{"formula": "Mg2 N4 Ti1 Zr1", "sg": "P2/m", "case": "substitutional niobium impurity at the zirconium site, 1 out of 4", "xc": "DFT (PBEsol)", "energy of substitution [eV]": 0.95}
{"formula": "chalcopyrite CdSiSb₂", "xc": "DFT (PBEsol)", "lowest q = 0 optical phonon frequency ν_opt (minus sign if imaginary) [cm-1]": 34.24}